Relaxed structures from a DFT study of these cases:
- an O vacancy with added H near the interface of Al2O3 on In0.5Ga0.5As(110)
- an O vacancy near the interface of Al2O3 on In0.5Ga0.5As(110)

They can include metastable forms and reference structures, such as a clean host or a free molecule. Learned potentials proposed many of the starting structures, and made any amorphous part.

A periodic cell (Al60As54Ga30H5In24O89, charge +1), relaxed in r2SCAN:
262
Lattice="11.849 0 0 0 12.4576 0 0.4713 -0.3127 30.4117" pbc="T T T"
As 1.6 4.076 0.178
As 1.575 8.188 0.213
As 7.368 8.233 0.178
As 7.807 4.088 0.415
As 1.562 12.374 0.357
Ga 3.042 6.145 0.513
Ga 9.08 1.869 0.64
Ga 8.892 6.405 0.648
Ga 8.94 10.011 0.732
Ga 2.686 10.251 0.849
As 7.723 12.256 0.807
Ga 2.668 2.035 0.927
H 8.509 12.273 2.102
In 0.187 4.104 2.391
In 6.083 4.132 2.485
In 0.233 8.189 2.465
In 6.047 8.183 2.465
As 10.457 2.001 2.65
As 4.417 2.086 2.639
As 4.41 6.142 2.592
As 10.398 6.169 2.58
As 4.384 10.223 2.618
In 0.136 12.322 2.554
As 10.411 10.214 2.681
In 5.814 12.372 2.702
As 1.669 4.111 4.603
As 7.619 4.094 4.624
As 1.71 8.21 4.643
As 7.594 8.228 4.611
Ga 3.035 2.045 4.722
Ga 8.959 2.009 4.657
Ga 3.101 6.149 4.676
Ga 8.993 6.173 4.652
Ga 3.046 10.295 4.704
Ga 8.953 10.3 4.692
As 1.705 12.387 4.67
As 7.564 12.389 4.69
In 11.933 -0.047 6.727
As 10.328 2.022 6.729
In 6.023 4.103 6.722
In 11.927 4.103 6.687
As 10.329 6.176 6.743
In 6.021 8.24 6.717
In 11.922 8.252 6.691
As 4.427 10.323 6.745
In 6.005 -0.042 6.801
As 4.406 2.036 6.79
As 4.419 6.169 6.758
As 10.327 10.336 6.755
As 1.664 -0.03 8.827
Ga 8.972 2.048 8.808
As 1.65 4.126 8.804
As 7.609 4.118 8.821
Ga 3.022 6.201 8.794
Ga 8.973 6.195 8.826
As 1.651 8.277 8.794
As 7.617 8.27 8.812
Ga 3.027 10.347 8.774
Ga 8.967 10.357 8.83
As 7.606 -0.023 8.877
Ga 3.02 2.058 8.85
As 4.414 6.211 10.839
As 4.444 10.363 10.793
In 11.905 -0.017 10.901
As 4.394 2.068 10.934
As 10.307 2.067 10.899
In 6.009 4.136 10.902
In 11.92 4.131 10.9
As 10.316 6.21 10.931
In 6.02 8.275 10.89
In 11.903 8.305 10.88
As 10.284 10.371 10.933
In 5.997 0.007 10.955
Ga 3.114 10.377 12.831
Ga 3.053 6.238 12.874
As 1.71 8.323 12.921
As 1.715 -0.034 12.96
Ga 3.062 2.059 13.024
Ga 8.915 2.092 12.952
As 1.717 4.152 12.963
Ga 8.929 6.251 12.998
As 7.531 8.295 13.042
Ga 8.862 10.405 12.98
As 7.529 0.048 13.094
As 7.537 4.176 13.05
As 4.563 10.498 14.841
In 11.799 -0.079 14.878
As 10.426 2.11 14.915
In 11.952 4.2 15.002
As 4.256 6.26 15.018
As 10.381 6.292 15.036
In 11.925 8.433 14.958
As 10.199 10.357 15.037
In 5.85 4.166 15.111
As 4.352 2.03 15.203
In 5.946 8.278 15.168
In 6.268 0.069 15.45
Ga 2.922 10.373 16.59
Ga 2.52 6.516 16.762
As 7.818 4.051 16.915
Ga 2.69 2.219 17.046
Ga 8.954 6.232 17.046
As 1.547 0.02 17.066
Ga 9.304 2.024 17.082
As 1.345 8.619 17.24
As 1.306 4.34 17.346
As 7.53 8.243 17.28
Ga 9.209 10.262 17.326
As 7.901 0.058 17.582
H 4.073 10.896 17.723
H 7.213 4.008 18.296
O 3.564 6.619 18.334
O 10.444 2.786 18.51
O 3.63 1.587 18.716
Al 3.76 12.248 18.741
O 9.916 5.754 18.865
Al 11.105 4.428 18.981
O 5.124 4.147 19.131
Al 0.48 -0.059 19.206
O 10.598 0.357 19.231
Al 3.889 5.31 19.427
O 5.128 9.007 19.444
O 5.409 12.098 19.362
Al 10.131 9.216 19.523
Al 3.86 7.848 19.57
Al 7.005 8.63 19.716
H 10.145 12.091 19.699
Al 4.197 2.735 19.944
O 8.792 8.082 19.938
Al 10.876 1.986 20.111
O 3.313 11.098 20.112
O 0.837 1.426 20.204
O 2.898 4.056 20.188
O 7.054 10.34 20.244
O 0.53 10.982 20.185
Al 9.001 6.373 20.28
Al 5.154 10.566 20.305
Al 6.351 0.635 20.443
O 6.072 2.347 20.393
Al 6.394 4.09 20.392
O 2.358 8.371 20.357
O 7.413 5.553 20.503
O 0.905 5.765 20.473
O 4.545 6.538 20.538
O 11.422 8.516 20.605
Al 1.969 10.104 20.598
O 10.901 3.755 20.676
O 9.884 10.555 20.754
Al 0.916 7.419 20.969
O 7.98 0.383 21.11
Al 8.3 11.082 21.208
O 3.638 2.027 21.529
Al 1.802 4.63 21.464
O 6.726 7.984 21.45
Al 1.907 1.75 21.592
Al 5.964 6.376 21.611
O 10.345 1.329 21.718
O 9.884 6.122 21.847
Al 11.324 10.058 21.821
O 5.381 0.259 21.891
O 5.56 4.546 21.89
O 5.04 10.127 22.076
Al 10.244 4.371 22.196
O 1.31 9.855 22.212
Al 8.556 1.516 22.383
O 1.224 3.177 22.367
O 8.811 3.367 22.589
Al 6.533 9.28 22.657
O 1.424 0.508 22.791
Al 5.016 1.863 22.812
O 2.735 5.351 22.785
O 0.678 7.112 22.774
O 7.836 10.496 22.764
Al 11.425 0.519 22.876
Al 10.734 7.268 23.013
O 10.546 8.984 23.116
Al 4.764 11.568 23.109
O 6.817 2.048 23.222
O 5.251 6.583 23.195
O 11.08 11.328 23.195
Al 4.486 4.968 23.389
O 11.271 4.483 23.62
O 8.959 0.51 23.849
Al 2.004 9.573 23.756
Al 2.058 6.561 23.943
O 2.967 8.125 23.94
O 4.157 0.684 24.01
O 4.482 3.281 23.969
Al 7.627 3.429 24.008
Al 0.626 3.071 24.143
O 3.213 10.871 24.101
O 11.345 1.657 24.223
O 6.13 11.604 24.202
Al 2.377 0.525 24.331
O 6.154 8.698 24.264
Al 7.895 11.531 24.33
Al 4.604 7.595 24.471
Al 10.741 10.114 24.549
O 10.196 6.765 24.614
O 6.78 4.708 24.719
O 2.152 2.224 24.808
O 0.73 9.729 24.928
O 3.725 5.935 24.963
Al 9.811 1.497 25.072
O 8.895 10.277 25.057
Al 11.307 5.355 25.215
O 8.824 2.954 25.287
O 0.987 6.375 25.406
Al 3.758 2.721 25.478
Al 5.694 0.199 25.551
O 12.165 3.826 25.749
Al 3.242 10.935 25.926
O 2.113 -0.167 25.96
O 7.455 0.134 25.972
Al 6.587 8.47 25.973
O 7.57 6.968 26.087
Al 9.329 7.021 26.154
O 4.862 8.115 26.213
O 4.943 1.639 26.333
Al 6.854 5.301 26.348
O 10.804 10.273 26.389
O 4.845 11.298 26.406
O 3.055 3.899 26.685
Al 3.839 5.536 26.701
O 10.256 5.618 26.717
O 10.115 1.415 26.773
O 2.518 9.638 26.844
Al 0.652 9.879 26.779
Al 9.03 10.052 26.84
O 7.135 9.773 27.025
Al 8.971 3.002 27.103
Al 1.36 3.625 27.162
O 5.416 5.405 27.219
Al 1.215 6.761 27.16
O 9.472 8.325 27.327
O 7.772 4.28 27.48
O 2.926 6.886 27.472
O 12.167 8.212 27.597
Al 3.74 8.495 27.569
Al 7.847 0.238 27.7
Al 1.763 0.312 27.726
O 0.946 1.952 27.734
Al 5.732 10.624 27.83
O 0.769 5.188 27.919
O 0.534 11.448 27.927
O 9.09 11.456 27.988
O 7.994 1.915 28.15
Al 4.908 1.188 28.157
Al 11.092 1.826 28.187
O 3.352 0.51 28.302
O 10.386 3.457 28.262
Al 10.876 5.15 28.318
O 6.209 -0.183 28.352
O 4.697 9.491 28.6
Al 10.694 8.2 28.654
Al 6.965 3.281 28.822
Al 10.757 11.456 28.773
O 5.425 2.576 29.002
O 10.529 6.531 29.345
O 10.706 0.695 29.455
O 10.608 9.787 29.488
H 4.58 5.844 29.778

A periodic cell (Al60As54Ga30H5In24O89, charge +1), relaxed in r2SCAN:
262
Lattice="11.849 0 0 0 12.4576 0 0.4713 -0.3127 30.4117" pbc="T T T"
As 1.617 4.08 0.179
As 1.592 8.191 0.217
As 7.374 8.23 0.198
As 7.806 4.082 0.425
As 1.577 12.379 0.353
Ga 3.061 6.149 0.517
Ga 9.079 1.861 0.656
Ga 8.894 6.401 0.671
Ga 8.945 10.009 0.749
As 7.723 12.251 0.816
Ga 2.687 2.038 0.927
Ga 2.697 10.256 0.855
H 8.507 12.267 2.112
In 0.205 4.104 2.397
In 6.096 4.135 2.507
In 0.248 8.188 2.471
In 6.058 8.186 2.487
As 4.43 2.09 2.647
As 4.422 6.145 2.602
As 10.412 6.168 2.591
As 4.396 10.228 2.624
In 0.154 12.326 2.554
As 10.471 2.002 2.657
As 10.429 10.216 2.688
In 5.827 12.376 2.724
As 1.685 4.113 4.612
As 7.641 4.097 4.641
As 1.727 8.212 4.65
As 7.616 8.232 4.624
Ga 3.054 2.049 4.731
Ga 8.982 2.012 4.676
Ga 3.118 6.151 4.688
Ga 9.015 6.176 4.668
Ga 3.063 10.298 4.713
Ga 8.976 10.303 4.705
As 1.723 12.39 4.671
As 7.587 12.392 4.704
In 0.105 -0.04 6.731
In 6.051 4.109 6.745
In 11.95 4.107 6.702
In 6.046 8.245 6.733
In 11.947 8.258 6.704
As 4.453 10.329 6.749
In 6.033 -0.035 6.819
As 4.433 2.042 6.795
As 10.349 2.028 6.752
As 4.444 6.173 6.768
As 10.353 6.181 6.756
As 10.35 10.342 6.767
As 1.696 -0.022 8.82
Ga 9 2.056 8.844
As 1.678 4.131 8.815
As 7.637 4.126 8.846
Ga 3.053 6.204 8.809
Ga 9.004 6.202 8.844
As 1.683 8.282 8.801
As 7.646 8.275 8.826
Ga 3.058 10.353 8.781
Ga 8.996 10.363 8.848
As 7.635 -0.016 8.894
Ga 3.051 2.066 8.856
As 4.481 10.366 10.795
In 11.937 -0.002 10.889
As 4.43 2.082 10.936
As 10.337 2.079 10.944
In 6.051 4.145 10.941
In 11.953 4.139 10.916
As 4.445 6.214 10.856
As 10.353 6.22 10.944
In 6.054 8.278 10.907
In 11.939 8.314 10.887
As 10.321 10.382 10.948
In 6.028 0.016 10.974
Ga 3.15 10.381 12.831
As 1.771 -0.02 12.925
Ga 3.081 6.236 12.89
As 1.741 8.328 12.934
Ga 3.108 2.085 13.029
Ga 8.956 2.101 13.023
As 1.734 4.157 12.988
Ga 8.972 6.253 13.017
Ga 8.897 10.416 12.999
As 7.567 0.06 13.107
As 7.582 4.189 13.089
As 7.576 8.301 13.051
In 11.846 -0.069 14.818
As 4.633 10.527 14.818
In 11.908 8.435 14.936
As 10.444 2.084 15.024
In 11.958 4.184 15.03
As 4.315 6.279 15.018
As 10.394 6.284 15.075
As 10.221 10.383 15.067
As 4.443 2.091 15.179
In 5.964 4.214 15.213
In 5.992 8.299 15.174
In 6.313 0.105 15.46
Ga 2.993 10.421 16.547
Ga 2.57 6.51 16.732
As 1.663 0.114 16.931
Ga 2.785 2.306 16.996
As 7.928 3.954 16.998
Ga 8.961 6.181 17.098
As 1.422 8.659 17.162
Ga 9.571 1.811 17.339
As 1.361 4.381 17.337
As 7.545 8.225 17.306
Ga 9.186 10.272 17.354
As 7.887 0.028 17.618
H 4.053 10.866 17.769
O 3.541 6.65 18.346
H 7.285 4 18.377
O 10.531 2.994 18.554
Al 3.715 -0.178 18.73
O 3.623 1.621 18.704
H 0.588 10.185 18.692
Al 0.384 0.066 18.94
O 9.967 5.831 18.948
O 10.601 0.571 18.951
O 5.087 4.163 19.113
Al 11.23 4.573 19.148
O 5.367 12.116 19.349
Al 3.865 5.328 19.423
O 5.095 9.039 19.459
Al 10.083 9.24 19.545
O 0.65 10.794 19.487
Al 3.84 7.867 19.581
Al 6.981 8.655 19.725
Al 4.166 2.756 19.946
O 8.762 8.113 19.998
Al 10.884 1.974 20.066
O 3.271 11.133 20.14
O 0.854 1.288 20.218
O 2.861 4.084 20.189
O 7.049 10.368 20.248
Al 8.974 6.398 20.312
Al 5.134 10.602 20.308
Al 6.331 0.657 20.413
O 6.034 2.368 20.393
Al 6.371 4.11 20.356
O 0.769 5.711 20.427
O 2.309 8.35 20.386
O 7.385 5.576 20.521
O 4.518 6.556 20.541
Al 1.942 10.089 20.524
O 11.389 8.532 20.635
O 10.957 3.727 20.767
O 9.936 10.556 20.806
Al 0.844 7.381 20.944
O 7.952 0.42 21.093
Al 8.332 11.14 21.162
O 3.608 2.028 21.522
Al 1.73 4.588 21.453
O 6.688 8.005 21.454
Al 1.887 1.688 21.599
Al 5.943 6.389 21.608
O 10.336 1.289 21.687
O 5.363 0.274 21.869
O 5.51 4.556 21.858
O 9.848 6.101 21.881
Al 11.15 9.945 21.971
O 1.173 10.039 22.107
O 5.024 10.147 22.071
Al 10.226 4.348 22.228
Al 8.557 1.519 22.363
O 1.221 3.131 22.373
O 8.8 3.351 22.606
Al 6.537 9.324 22.639
O 2.659 5.376 22.737
O 0.628 7.128 22.747
O 7.854 10.536 22.735
O 1.379 0.467 22.811
Al 5 1.881 22.792
Al 11.373 0.486 22.883
Al 10.687 7.198 23.068
Al 4.75 11.592 23.088
O 6.786 2.054 23.227
O 5.207 6.583 23.187
O 10.46 8.907 23.232
Al 4.415 4.979 23.332
O 10.988 11.298 23.253
O 11.28 4.486 23.629
Al 1.922 9.635 23.668
O 8.938 0.528 23.844
O 4.438 3.306 23.949
Al 2.016 6.581 23.932
O 2.899 8.177 23.854
O 4.146 0.695 24.003
Al 7.609 3.417 24.016
Al 0.612 3.048 24.146
O 3.152 10.903 24.058
O 11.315 1.649 24.216
O 6.131 8.711 24.234
O 6.113 11.602 24.185
Al 2.36 0.502 24.33
Al 7.878 11.547 24.316
Al 4.547 7.638 24.417
Al 10.679 10.11 24.619
O 6.78 4.711 24.711
O 10.141 6.696 24.65
O 2.131 2.203 24.807
O 3.631 5.979 24.918
O 0.688 9.745 24.899
Al 9.788 1.503 25.077
O 8.856 10.294 25.084
Al 11.277 5.32 25.248
O 8.811 2.963 25.301
O 0.937 6.379 25.397
Al 5.666 0.204 25.531
Al 3.735 2.72 25.459
O 12.141 3.798 25.76
Al 6.544 8.463 25.947
Al 3.21 10.917 25.897
O 2.089 -0.182 25.959
O 7.426 0.143 25.961
O 7.531 6.966 26.091
Al 9.287 6.986 26.19
O 4.807 8.134 26.164
O 4.921 1.646 26.321
Al 6.82 5.293 26.339
O 10.77 10.236 26.428
O 4.812 11.292 26.373
Al 3.79 5.549 26.649
O 3.026 3.905 26.655
O 10.092 1.404 26.777
O 10.23 5.594 26.756
O 2.483 9.626 26.818
Al 0.632 9.869 26.781
Al 8.976 10.03 26.866
O 7.093 9.755 27.017
Al 8.948 3.007 27.117
Al 1.345 3.61 27.169
O 5.364 5.425 27.166
Al 1.18 6.752 27.157
O 9.434 8.303 27.348
O 7.731 4.276 27.488
O 2.891 6.884 27.455
Al 3.705 8.489 27.548
O 12.142 8.204 27.599
Al 7.821 0.237 27.69
Al 1.747 0.299 27.727
O 0.929 1.939 27.739
Al 5.693 10.624 27.807
O 0.752 5.176 27.918
O 0.514 11.435 27.92
O 9.053 11.446 27.992
Al 4.887 1.192 28.145
Al 11.073 1.811 28.189
O 7.974 1.91 28.156
O 6.179 -0.187 28.33
O 3.338 0.506 28.289
O 10.368 3.442 28.278
Al 10.865 5.133 28.351
O 4.662 9.486 28.574
Al 10.673 8.191 28.665
Al 6.949 3.27 28.84
Al 10.732 11.443 28.765
O 5.405 2.572 29.003
O 10.53 6.525 29.364
O 10.694 0.676 29.453
O 10.591 9.781 29.489
H 4.603 5.848 29.783

A periodic cell (Al60As54Ga30H5In24O89, charge +1), relaxed in r2SCAN:
262
Lattice="11.849 0 0 0 12.4576 0 0.4713 -0.3127 30.4117" pbc="T T T"
As 1.596 4.08 0.182
As 1.574 8.193 0.223
As 7.37 8.246 0.19
As 7.804 4.099 0.427
As 1.558 12.378 0.359
Ga 3.041 6.149 0.52
Ga 9.078 1.883 0.658
Ga 8.89 6.417 0.663
Ga 8.941 10.026 0.746
As 7.719 12.268 0.812
Ga 2.665 2.038 0.934
Ga 2.677 10.257 0.872
H 8.502 12.282 2.108
In 0.187 4.106 2.403
In 6.082 4.133 2.507
In 0.233 8.19 2.48
In 6.046 8.186 2.48
As 4.412 2.088 2.65
As 4.407 6.144 2.603
As 10.396 6.171 2.592
As 4.381 10.225 2.634
In 0.136 12.328 2.565
As 10.455 2.005 2.669
As 10.413 10.217 2.694
In 5.813 12.374 2.719
As 1.666 4.105 4.618
As 7.617 4.088 4.648
As 7.592 8.223 4.626
Ga 3.034 2.04 4.738
Ga 8.959 2.003 4.687
Ga 3.101 6.142 4.692
Ga 8.992 6.168 4.671
As 1.708 8.203 4.66
Ga 3.044 10.289 4.724
Ga 8.954 10.294 4.709
As 1.702 12.382 4.684
As 7.564 12.383 4.707
In 11.932 -0.056 6.747
In 11.926 4.09 6.707
In 6.02 8.229 6.737
In 11.924 8.239 6.715
In 6.006 -0.052 6.822
As 4.406 2.026 6.806
As 10.324 2.011 6.766
In 6.027 4.091 6.756
As 4.419 6.156 6.776
As 10.327 6.164 6.761
As 4.425 10.312 6.765
As 10.327 10.324 6.771
As 1.664 -0.046 8.845
As 1.646 4.106 8.825
Ga 3.025 6.177 8.818
Ga 8.974 6.176 8.849
As 7.616 8.25 8.83
As 1.653 8.255 8.818
Ga 3.026 10.328 8.798
Ga 8.967 10.337 8.849
As 7.605 -0.042 8.899
Ga 3.021 2.041 8.87
Ga 8.971 2.03 8.86
As 7.607 4.099 8.862
As 4.448 10.334 10.814
In 11.903 -0.034 10.921
In 11.915 4.105 10.925
As 4.416 6.178 10.865
In 6.021 8.245 10.912
In 11.902 8.277 10.905
As 10.288 10.35 10.947
In 5.995 -0.015 10.978
As 4.397 2.05 10.951
As 10.299 2.044 10.967
In 6.025 4.108 10.965
As 10.311 6.185 10.954
Ga 3.113 10.34 12.849
Ga 3.044 6.194 12.894
As 1.739 -0.061 12.958
Ga 3.07 2.047 13.043
As 1.696 4.117 12.994
Ga 8.924 6.206 13.027
As 1.705 8.288 12.953
Ga 8.86 10.379 12.99
As 7.524 0.017 13.118
Ga 8.926 2.054 13.057
As 7.536 4.135 13.131
As 7.537 8.265 13.059
In 11.848 -0.113 14.88
As 4.553 10.471 14.859
In 11.93 4.139 15.045
As 4.28 6.225 15.018
In 11.866 8.383 14.955
As 10.198 10.348 15.041
As 10.428 2.03 15.059
As 10.359 6.234 15.068
As 4.354 2.03 15.217
In 5.941 8.254 15.174
In 5.906 4.15 15.269
In 6.244 0.062 15.458
Ga 2.933 10.384 16.621
Ga 2.549 6.467 16.737
Ga 2.687 2.208 17.049
As 7.912 3.899 17.004
As 1.544 -0.013 17.118
Ga 8.922 6.139 17.081
As 1.37 8.583 17.193
As 1.34 4.34 17.349
As 7.516 8.192 17.284
Ga 9.119 10.28 17.281
Ga 9.597 1.715 17.391
As 7.837 -0.002 17.601
H 4.062 10.846 17.773
O 3.555 6.632 18.332
H 7.329 3.951 18.414
O 10.499 2.994 18.546
O 3.614 1.602 18.72
Al 3.706 12.261 18.742
O 9.956 5.82 18.907
O 10.55 0.592 19.008
O 5.113 4.154 19.102
Al 11.215 4.565 19.098
H 12.081 8.431 19.11
Al 12.138 -0.046 19.192
Al 3.89 5.317 19.414
O 5.115 9.031 19.438
Al 10.001 9.284 19.421
O 5.364 12.116 19.359
Al 3.865 7.861 19.556
Al 6.983 8.646 19.704
Al 4.195 2.745 19.939
O 8.772 8.108 19.956
O 11.562 8.347 19.993
Al 10.882 2.034 20.071
O 3.283 11.111 20.124
O 0.819 1.392 20.239
O 2.899 4.068 20.186
O 7.051 10.36 20.23
O 0.458 11.005 20.237
Al 6.401 4.101 20.342
Al 8.991 6.402 20.281
Al 5.14 10.589 20.296
Al 6.343 0.645 20.419
O 6.056 2.358 20.385
O 0.859 5.703 20.415
O 2.354 8.375 20.355
O 7.41 5.575 20.511
O 4.539 6.551 20.527
Al 1.943 10.126 20.579
O 10.945 3.789 20.749
O 9.892 10.453 20.779
Al 0.96 7.351 20.928
O 7.97 0.411 21.096
Al 8.33 11.123 21.149
O 6.707 8.003 21.436
O 3.63 2.038 21.527
Al 1.784 4.593 21.452
Al 1.904 1.733 21.59
Al 5.968 6.384 21.591
O 10.333 1.356 21.696
Al 11.334 10.29 21.84
O 5.379 0.277 21.88
O 5.547 4.551 21.852
O 9.885 6.173 21.854
O 5.038 10.149 22.064
Al 10.233 4.408 22.221
O 1.261 9.838 22.179
Al 8.558 1.543 22.36
O 1.234 3.167 22.388
O 8.807 3.398 22.601
Al 6.549 9.32 22.621
O 2.71 5.378 22.74
O 0.658 7.126 22.698
O 7.851 10.542 22.721
O 1.413 0.518 22.813
Al 5.016 1.88 22.794
Al 11.415 0.61 22.876
Al 10.729 7.302 23.024
O 10.609 9.031 22.996
Al 4.767 11.588 23.096
O 6.81 2.069 23.218
O 5.249 6.583 23.177
O 11.072 11.415 23.229
Al 4.472 4.976 23.344
O 11.278 4.541 23.63
Al 1.995 9.589 23.726
O 8.957 0.543 23.838
Al 2.067 6.574 23.927
O 2.961 8.143 23.883
O 4.158 0.699 24.006
O 4.472 3.304 23.954
Al 7.617 3.446 24.008
O 3.203 10.882 24.077
O 11.328 1.722 24.231
Al 0.634 3.107 24.157
O 6.165 8.714 24.223
O 6.136 11.617 24.188
Al 2.378 0.554 24.335
Al 7.903 11.55 24.294
Al 4.605 7.621 24.427
Al 10.742 10.127 24.524
O 10.209 6.85 24.63
O 6.782 4.733 24.716
O 2.153 2.247 24.823
O 3.692 5.959 24.928
O 0.718 9.729 24.896
O 8.9 10.276 25.016
Al 9.792 1.525 25.075
Al 11.313 5.396 25.224
O 8.809 2.98 25.295
O 0.982 6.427 25.384
Al 5.702 0.222 25.533
Al 3.765 2.748 25.474
O 12.181 3.872 25.754
O 2.103 -0.158 25.95
Al 6.585 8.497 25.937
Al 3.242 10.954 25.904
O 7.466 0.151 25.957
O 7.572 6.999 26.078
Al 9.326 7.061 26.167
O 4.853 8.147 26.164
O 4.952 1.664 26.32
Al 6.855 5.329 26.343
O 10.803 10.299 26.354
O 4.842 11.324 26.383
O 3.061 3.928 26.681
Al 3.832 5.568 26.671
O 10.252 5.65 26.71
O 10.11 1.441 26.773
O 2.511 9.656 26.814
Al 0.646 9.905 26.761
Al 9.031 10.081 26.815
O 7.137 9.801 26.987
Al 8.964 3.032 27.107
Al 1.368 3.652 27.172
O 5.408 5.46 27.189
Al 1.213 6.798 27.151
O 9.471 8.365 27.334
O 2.924 6.916 27.449
O 7.761 4.307 27.487
Al 3.743 8.518 27.534
O 12.162 8.245 27.589
Al 1.758 0.331 27.718
Al 7.853 0.261 27.688
O 0.943 1.975 27.727
Al 5.736 10.646 27.803
O 0.769 5.225 27.911
O 0.524 11.467 27.916
O 9.096 11.476 27.973
Al 4.907 1.208 28.144
O 7.992 1.937 28.148
Al 11.089 1.853 28.186
O 6.211 -0.163 28.331
O 3.35 0.533 28.285
O 10.386 3.488 28.256
Al 10.876 5.18 28.316
O 4.706 9.505 28.563
Al 10.695 8.231 28.662
Al 6.964 3.297 28.831
Al 10.755 11.481 28.782
O 5.421 2.596 28.992
O 10.528 6.56 29.34
O 10.705 0.72 29.455
O 10.61 9.815 29.496
H 4.578 5.846 29.782
